DFT results

crystal & system & functional & remark & result \\
\hline
a 2-atom Ir cluster on α-cristobalite SiO2(101) with 4.9 Si-H per nm² & lowest form found, including any reaction with the surface & r2SCAN+rVV10 & this method missed its lab check; may include a change of the surface itself; it reacts with the surface, and a lower structure may well be missing & energy released per atom when isolated adatoms aggregate into the cluster (positive if exothermic) 1.13 eV \\
2-atom Mn cluster on the bare TiN(100) surface & lowest-lying isomer found, unreacted with the support & DFT (PBEsol) & the same calculation in r2SCAN+rVV10 missed its lab check & energy released per atom when isolated adatoms aggregate into the cluster (positive if exothermic) 0.64 eV; E_detach (one atom to an isolated adatom) 1.27 eV; Eb = (E_slab + n E_atom − E_cluster/slab)/n 2.49 eV \\
Ru_3 on fully CH3-terminated Si(111) (one CH3 on each top Si atom) & lowest-lying isomer found, unreacted with the support & r2SCAN+rVV10 & this method missed its lab check; may include a change of the surface itself; an atom lies within the surface; includes the cost of raising sunken adatoms to the surface; rests on an intact structure that is metastable against reacting with the surface & energy released per atom when isolated adatoms aggregate into the cluster (positive if exothermic) -2.34 eV \\
a 3-atom Mg cluster on bare α-Al2O3(0001) & lowest form found, unreacted with the surface & r2SCAN+rVV10 & this method missed its lab check & energy released per atom when isolated adatoms aggregate into the cluster (positive if exothermic) 0.18 eV; E_detach (one atom to an isolated adatom) 0.80 eV; E/atom above the bulk metal -0.06 eV; Eb = (E_slab + n E_atom − E_cluster/slab)/n 1.88 eV \\